Computed values

crystal & system & functional & remark & result \\
\hline
a-Ga-Zn-O (cation ratio Ga:Zn = 1:1) & Zn atom (neighbours O at 1.81, 1.90 and 1.90 Å; nearest metal Zn at 2.92 Å; 2.35 Å from the defect) at an O vacancy (charge +2; the missing O was bonded to 1 Ga and 3 Zn; nearest metals Zn at 2.0 Å, Zn at 2.3 Å, Zn at 2.5 Å, Ga at 3.2 Å and Ga at 3.2 Å) & HSE06 on r2SCAN geometries & such values missed their lab check; a learned potential made the glass; includes a lasting rearrangement of the glass & C_Q (e²qQ/h) of ⁶⁷Zn 56.2 MHz; η$_Q$ 0.53 \\
a-InGaZnO$_4$ (cooling rate 270 K/ps) & Zn atom (bonded to 2 O and 2 H; to 3 O without the defect; 1.61 Å from the defect) at an O vacancy holding two H (charge 0; as two H on metals; the missing O was bonded to 3 Zn; nearest metals Zn at 1.6 Å, Zn at 2.1 Å, Zn at 2.3 Å, Zn at 3.1 Å and In at 3.7 Å) & LAK on r2SCAN geometries & such values missed their lab check; a learned potential made the glass & C_Q (e²qQ/h) of ⁶⁷Zn 27.4 MHz \\
a-Ga-Zn-O (cation ratio Ga:Zn = 1:2) & Zn atom (bonded to 4 O; 3.77 Å from the defect) at interstitial H (charge +1; as a hydroxyl; nearest metals Zn at 2.5 Å, Zn at 2.7 Å, Zn at 2.8 Å, Ga at 2.8 Å and Ga at 3.1 Å) & HSE06 on r2SCAN geometries & such values missed their lab check; a learned potential made the glass; includes a lasting rearrangement of the glass & C_Q (e²qQ/h) of ⁶⁷Zn 18.7 MHz \\
amorphous 1:1:4 indium-gallium-zinc oxide & Zn atom (bonded to 4 O at 1.94 to 2.03 Å), no defects, quench #2 & LAK on r2SCAN geometries & such values missed their lab check; a learned potential made the glass & C_Q (e²qQ/h) of ⁶⁷Zn 25.2 MHz \\
amorphous In-Zn oxide (In:Zn = 1:3) & Zn atom (neighbours O at 1.94, 1.97, 1.99 and 2.09 Å; nearest metal Zn at 2.94 Å; 2.28 Å from the defect) at interstitial H (charge +1; as a hydroxyl; nearest metals Zn at 2.3 Å, Zn at 2.3 Å, Zn at 2.5 Å, Zn at 2.5 Å and In at 2.6 Å) & LAK on r2SCAN geometries & such values missed their lab check; a learned potential made the glass & C_Q (e²qQ/h) of ⁶⁷Zn 20.2 MHz; η$_Q$ 0.66 \\
amorphous 2:1:2 indium-gallium-zinc oxide & Zn atom (bonded to 4 O; 3.89 Å from the defect) at an O vacancy holding one H (charge -1; as H on metal; the missing O was bonded to 3 In and 1 Ga; nearest metals Ga at 1.6 Å, In at 2.2 Å, In at 2.4 Å, In at 2.5 Å and Ga at 3.4 Å) & r2SCAN & such values missed their lab check; a learned potential made the glass; it may ionize in a larger cell; metals trap two of the electrons, and in HSE06 such forms are almost never as stable as charge +1; includes a lasting rearrangement of the glass & C_Q (e²qQ/h) of ⁶⁷Zn 26.3 MHz; η$_Q$ 0.52 \\
a-Ga-Zn-O (cation ratio Ga:Zn = 1:5) & Zn atom (bonded to 3 O; to 4 O without the defect; 3.90 Å from the defect) at an O vacancy holding two H (charge 0; as two H on metals; the missing O was bonded to 2 Ga and 1 Zn; nearest metals Ga at 1.7 Å, Zn at 1.9 Å, Ga at 2.9 Å, Zn at 3.4 Å and Zn at 3.6 Å) & LAK on r2SCAN geometries & such values missed their lab check; a learned potential made the glass; includes a lasting rearrangement of the glass & C_Q (e²qQ/h) of ⁶⁷Zn 47.7 MHz \\
a-In-Zn-O (cation ratio In:Zn = 1:2) & Zn atom (bonded to 4 O; 3.22 Å from the defect) at an O vacancy holding two H (charge 0; as two H on metals; the missing O was bonded to 4 In; nearest metals In at 2.3 Å, In at 2.6 Å, In at 2.6 Å, In at 2.8 Å and Zn at 3.0 Å) & r2SCAN & such values missed their lab check; a learned potential made the glass & C_Q (e²qQ/h) of ⁶⁷Zn 42.4 MHz; η$_Q$ 0.77 \\
amorphous 1:4:1 indium-gallium-zinc oxide & Zn atom (bonded to 5 O; 2.82 Å from the defect) at interstitial H (charge +1; as a hydroxyl; nearest metals Ga at 2.3 Å, Zn at 2.5 Å, Ga at 2.5 Å, Ga at 2.5 Å and Zn at 2.8 Å) & HSE06 on r2SCAN geometries & such values missed their lab check; a learned potential made the glass & C_Q (e²qQ/h) of ⁶⁷Zn -17.6 MHz \\
amorphous 5:1:6 indium-gallium-zinc oxide & Zn atom (bonded to 4 O; 3.14 Å from the defect) at an O vacancy holding two H (charge 0; as two H on metals; the missing O was bonded to 2 In and 1 Ga; nearest metals Ga at 1.8 Å, In at 2.1 Å, Zn at 3.0 Å, In at 3.2 Å and Zn at 3.4 Å) & r2SCAN & such values missed their lab check; a learned potential made the glass; includes a lasting rearrangement of the glass & C_Q (e²qQ/h) of ⁶⁷Zn 18.5 MHz; η$_Q$ 0.75 \\
amorphous In-Zn oxide (In:Zn = 1:1) & Zn atom (bonded to 4 O; 2.96 Å from the defect) at interstitial H (charge -1; as H on metal; nearest metals In at 1.8 Å, Zn at 2.3 Å, Zn at 2.7 Å, Zn at 2.9 Å and Zn at 3.0 Å) & LAK on r2SCAN geometries & such values missed their lab check; a learned potential made the glass; usually not the lowest form at this charge; includes a lasting rearrangement of the glass & C_Q (e²qQ/h) of ⁶⁷Zn 24.4 MHz \\
amorphous 3:1:2 indium-gallium-zinc oxide & Zn atom (bonded to 5 O at 1.97 to 2.15 Å), no defects, quench #7 & r2SCAN & such values missed their lab check; a learned potential made the glass & C_Q (e²qQ/h) of ⁶⁷Zn -16.0 MHz; η$_Q$ 0.56 \\
amorphous 1:1:2 indium-gallium-zinc oxide & Zn atom (bonded to 4 O; 3.82 Å from the defect) at an O vacancy holding one H (charge +1; as H on metal; the missing O was bonded to 1 In and 3 Zn; nearest metals Zn at 1.8 Å, In at 2.1 Å, Zn at 2.3 Å, Zn at 2.5 Å and Zn at 3.6 Å) & LAK on r2SCAN geometries & such values missed their lab check; a learned potential made the glass & C_Q (e²qQ/h) of ⁶⁷Zn 26.3 MHz \\
amorphous In-Ga-Zn oxide (In:Ga:Zn = 5:1:3) & Zn atom (bonded to 4 O; 2.69 Å from the defect) at an O vacancy (charge +2; the missing O was bonded to 3 In and 1 Zn; nearest metals In at 2.3 Å, In at 2.7 Å, Zn at 2.7 Å, In at 2.8 Å and In at 3.4 Å) & LAK on r2SCAN geometries & such values missed their lab check; a learned potential made the glass; includes a lasting rearrangement of the glass; the sign means little, as η is near 1 & C_Q (e²qQ/h) of ⁶⁷Zn -23.3 MHz \\
amorphous 2:1:1 indium-gallium-zinc oxide & Zn atom (bonded to 4 O at 1.94 to 2.05 Å), no defects, quench #6 & r2SCAN with semicore states & such values missed their lab check; a learned potential made the glass; the sign means little, as η is near 1 & C_Q (e²qQ/h) of ⁶⁷Zn -23.1 MHz \\
amorphous 1:3:6 indium-gallium-zinc oxide & Zn atom (bonded to 4 O; 2.89 Å from the defect) at an O vacancy holding two H (charge 0; as two H on metals; the missing O was bonded to 1 In, 1 Ga and 1 Zn; nearest metals Ga at 2.2 Å, Zn at 2.2 Å, In at 2.3 Å, Zn at 3.3 Å and Zn at 3.5 Å) & LAK on r2SCAN geometries & such values missed their lab check; a learned potential made the glass & C_Q (e²qQ/h) of ⁶⁷Zn -14.2 MHz \\
a-In-Zn-O (cation ratio In:Zn = 2:1) & Zn atom (neighbours O at 1.90, 1.97, 1.99 and 2.02 Å; nearest metal Zn at 2.78 Å; 2.25 Å from the defect) at an O vacancy (charge +2; the missing O was bonded to 3 In and 1 Zn; nearest metals In at 2.1 Å, In at 2.2 Å, Zn at 2.3 Å, In at 2.7 Å and Zn at 3.2 Å) & r2SCAN & such values missed their lab check; a learned potential made the glass; includes a lasting rearrangement of the glass & C_Q (e²qQ/h) of ⁶⁷Zn -13.3 MHz; η$_Q$ 0.83 \\
amorphous In-Ga-Zn oxide (In:Ga:Zn = 1:3:2) & Zn atom (bonded to 4 O at 1.93 to 2.05 Å) (the higher in coupling of 2 such), defect-free, quenched sample 2 & LAK on r2SCAN geometries & such values missed their lab check; a learned potential made the glass & C_Q (e²qQ/h) of ⁶⁷Zn 26.0 MHz \\
amorphous 2:2:1 indium-gallium-zinc oxide & Zn atom (bonded to 4 O at 1.92 to 2.06 Å), no defects, quench #7 & LAK on r2SCAN geometries & such values missed their lab check; a learned potential made the glass & C_Q (e²qQ/h) of ⁶⁷Zn 16.2 MHz \\
amorphous In-Zn oxide (In:Zn = 1:5) & Zn atom (bonded to 4 O; 3.92 Å from the defect) at an O vacancy holding two H (charge +2; as one H on metal and a hydroxyl; the missing O was bonded to 3 In; nearest metals In at 2.1 Å, In at 2.2 Å, In at 2.9 Å, Zn at 3.5 Å and In at 3.6 Å) & HSE06 on r2SCAN geometries & such values missed their lab check; a learned potential made the glass & C_Q (e²qQ/h) of ⁶⁷Zn 25.5 MHz \\
amorphous 10:1:1 indium-gallium-zinc oxide & Zn atom (bonded to 4 O at 1.98 to 2.15 Å), no defects, quench #1 & LAK on r2SCAN geometries & such values missed their lab check; a learned potential made the glass & C_Q (e²qQ/h) of ⁶⁷Zn 25.1 MHz \\
a-Ga-Zn-O (cation ratio Ga:Zn = 5:1) & Zn atom (bonded to 4 O; 3.14 Å from the defect) at an O vacancy holding two H (charge +2; as one H on metal and a hydroxyl; the missing O was bonded to 3 Ga; nearest metals Ga at 1.8 Å, Ga at 1.9 Å, Ga at 2.2 Å, Ga at 3.4 Å and Ga at 3.7 Å) & r2SCAN & such values missed their lab check; a learned potential made the glass & C_Q (e²qQ/h) of ⁶⁷Zn 22.0 MHz; η$_Q$ 0.77 \\
amorphous 4:2:3 indium-gallium-zinc oxide & Zn atom (bonded to 4 O; 2.40 Å from the defect) at interstitial H (charge +1; as a hydroxyl; nearest metals Zn at 2.4 Å, Zn at 2.5 Å, Zn at 2.6 Å, In at 2.8 Å and In at 3.6 Å) & r2SCAN & such values missed their lab check; a learned potential made the glass; includes a lasting rearrangement of the glass & C_Q (e²qQ/h) of ⁶⁷Zn 22.6 MHz; η$_Q$ 0.64 \\